{"formula": "Ir3WY2(02-21) surface", "sg": "R-3m, rhombohedral", "xc": "r2SCAN", "surface energy σ [J m-2]": 2.3}
{"formula": "LaCuTeSe", "sg": "P3m1", "case": "(0001) surface", "xc": "r2SCAN+rVV10", "remark": "may be polar", "surface energy σ [J m-2]": 0.5}